DFT results

the reaction cyclo[C(C)CCC(C)CHCH]* → CCCHCHC(C)CC* on Ru(10-15) | harmonic transition-state theory on optB88-vdW//rev-vdW-DF2 (remark: the same calculation in rev-vdW-DF2 missed its lab check on barriers) | log10 of the forward rate constant in s⁻¹ (200 °C) 2.2 | log10 of the forward rate constant in s⁻¹ (300 °C) 4.2 | log10 of the forward rate constant in s⁻¹ (400 °C) 5.7 | log10 of the backward rate constant in s⁻¹ (300 °C) -1.7
CH2CH + O → CH2C + OH reaction with all species adsorbed on Mo(111) | harmonic transition-state theory on RPBE//rev-vdW-DF2 | log10 of the forward rate constant in s⁻¹ (200 °C, per site at unit coverages) 5.7 | log10 of the forward rate constant in s⁻¹ (300 °C, per site at unit coverages) 7.0 | log10 of the forward rate constant in s⁻¹ (400 °C, per site at unit coverages) 8.0 | log10 of the backward rate constant in s⁻¹ (300 °C, per site at unit coverages) 6.6
the reaction cyclo[CCHCHCHCH]* → cyclo[CCCHCHCH]* + H* on Rh(211) | harmonic transition-state theory on RPBE//rev-vdW-DF2 | log10 of the forward rate constant in s⁻¹ (200 °C) 5.5 | log10 of the forward rate constant in s⁻¹ (300 °C) 6.8 | log10 of the forward rate constant in s⁻¹ (400 °C) 7.8 | log10 of the backward rate constant in s⁻¹ (300 °C, per site at unit coverages) 8.5
the reaction Ir(MeCp)(chd)* → Ir(cyclo[CH2CHCHCHCHCH])(MeCp)* + H* on Ir(111), chd: 1,3-cyclohexadiene | harmonic transition-state theory on r2SCAN+rVV10//rev-vdW-DF2 (remark: the same calculation in rev-vdW-DF2 missed its lab check on barriers) | log10 of the forward rate constant in s⁻¹ (200 °C) 7.4 | log10 of the forward rate constant in s⁻¹ (300 °C) 8.5 | log10 of the forward rate constant in s⁻¹ (400 °C) 9.3 | log10 of the backward rate constant in s⁻¹ (300 °C, per site at unit coverages) -18.6 | log10 of the reaction probability per collision from the gas (300 °C) 0.0